Computed values

atomic H adsorbed on Si(100)-(2×1), with one H on each dimer atom, at an adsorbate coverage of 0.85 per square nanometre
functional: HSE06-D3//r²SCAN+rVV10
remark: not checked against measurements; a bond of the surface opens
adsorption energy (negative if bound): -1.24 eV
adsorption energy (against half a free H2 molecule): 1.03 eV

W(NtBu)2(NMe2)2 adsorbed on bare TiN(100), molecularly adsorbed at 0.56 per nm²
functional: vdW-DF2
remark: the same calculation in r2SCAN+rVV10 missed its lab check
adsorption energy (negative if bound): -1.93 eV

H2O on θ-TaN(0001) capped by one full layer of NH standing in for the next N layer, molecularly adsorbed at 1.12 per nm²
functional: RPA@PBEsol//r²SCAN+rVV10
remark: not checked against measurements; an idealized termination
adsorption energy (negative if bound): -0.21 eV

SiH2(NHtBu)2 adsorbed on amorphous SiO2 with 4.1 OH per nm², molecularly adsorbed at 0.69 per nm²
functional: HSE06-D3//r²SCAN+rVV10
remark: the same calculation in r2SCAN+rVV10 missed its lab check; one small patch, and a learned potential made the glass; the surface is metastable, as it has a lower form
adsorption energy (negative if bound): -1.38 eV

adsorbed POF3 on Ir(111) with preadsorbed PF3 at 2.9 per nm², periodic surface cell of 1.03 square nanometres
functional: r²SCAN+rVV10//rev-vdW-DF2
remark: the same calculation in rev-vdW-DF2 missed its lab check on clean surfaces
adsorption energy (negative if bound): -0.75 eV
change in adsorption energy from the clean surface (positive if weaker): -0.11 eV

Hf(OiPr)4 adsorbed on amorphous HfO2 with 6.7 OH per nm², coverage 0.42 per nm², intact
functional: rev-vdW-DF2//r²SCAN+rVV10
remark: not checked against measurements; one small patch, and a learned potential made the glass; counts from the monomer, though the vapour can be largely dimers
adsorption energy (negative if bound): -2.82 eV

adsorbed MoF6 on Mo(110) with preadsorbed C2H5 at 3.6 per nm², periodic surface cell of 1.12 square nanometres
functional: RPBE//rev-vdW-DF2
remark: the same calculation in rev-vdW-DF2 missed its lab check on clean surfaces; the layer rearranges into a higher form than its reference, and a lower one may exist
adsorption energy (negative if bound): -1.04 eV

Ta(OMe)5 adsorbed on hydroxylated α-Al2O3(0001), with 15.3 bridging OH per nm², coverage 0.73 per nm², intact
functional: r²SCAN+rVV10
remark: not checked against measurements; counts from the monomer, though the vapour can be largely dimers
adsorption energy (negative if bound): -1.83 eV

SiH(NMe2)3 adsorbed on Ge(100)-(2×1), with one Cl on each dimer atom, molecularly adsorbed at 0.78 per nm²
functional: RPBE-D3//r²SCAN+rVV10
remark: not checked against measurements; the gap nearly closes, so it's sensitive to the cell and method
adsorption energy (negative if bound): -0.49 eV

CH4 on 1L h-BN, free-standing, molecularly adsorbed at 0.74 per nm²
functional: RPBE-D3//r²SCAN+rVV10
remark: not checked against measurements
adsorption energy (negative if bound): -0.13 eV

MgCp2 adsorbed on β-Si3N4(0001) with 6.0 F and 6.0 NH per nm², molecularly adsorbed at 0.67 per nm²
functional: HSE06-D3//r²SCAN+rVV10
remark: not checked against measurements
adsorption energy (negative if bound): -0.56 eV

TiCl4 adsorbed on fluorinated anatase TiO2(001), with 4.7 terminal F per nm², molecularly adsorbed at 0.78 per nm²
functional: ωB97M-V//r²SCAN+rVV10
remark: not checked against measurements; the real surface's reconstruction is left out
adsorption energy (negative if bound): -1.38 eV